{"compound": "zinc blende GaAs", "system": "hydrogen–tellurium defect pair (H_i–Te_As), charge 0, atom: Ga with 1 H at 1.62 Å and 3 As at 2.43 Å, 1.6 Å from the defect", "method": "r²SCAN", "Ga Bader charge q (ground state) [e]": 0.74, "change in Ga Bader charge relative to the perfect crystal [e]": 0.07}
{"compound": "bare β-Ga2O3(010)", "system": "surface Ga atom (bonded to 4 O; 0.7 Å below the adsorbate-free surface's top heavy atom) beside reacted AsH3 (split into AsH2 (on Ga) and H (on O)), coverage 0.73 per nm²", "method": "r²SCAN on r²SCAN+rVV10 geometries", "remark": "the surface is metastable, as it has a lower form; other products may be lower", "ground-state q_Bader(Ga) [e]": 1.87, "Bader charge on Ga in the core-hole state, including the charge of the hole [e]": 2.23}
{"compound": "bare GaN(10-10)", "system": "surface Ga atom (bonded to 3 N, and to Co of the adsorbate; 0.1 Å above the adsorbate-free surface's top heavy atom) beside intact adsorbed CoCp(CO)2, coverage 1.01 per nm²", "method": "r²SCAN on r²SCAN+rVV10 geometries", "ground-state q_Bader(Ga) [e]": 1.38, "Bader charge on Ga in the core-hole state, including the charge of the hole [e]": 1.51}
{"compound": "zinc blende GaP", "space_group": "F-43m, cubic", "system": "oxygen–magnesium defect pair (OP–MgGa), net charge 0 e", "method": "r²SCAN", "average net Bader charge of 3 gallium atoms at a distance of 2.6 Å from the defect centre [e]": 0.94, "average net Bader charge of 3 phosphorus atoms at a distance of 3.2 Å from the defect centre [e]": -1.02, "average net Bader charge of 5 phosphorus atoms at a distance of 3.9 Å from the defect centre [e]": -0.81, "average net Bader charge of 2 gallium atoms at a distance of 4.1 Å from the defect centre [e]": 0.79, "average net Bader charge of 3 phosphorus atoms at a distance of 4.5 Å from the defect centre [e]": -0.80}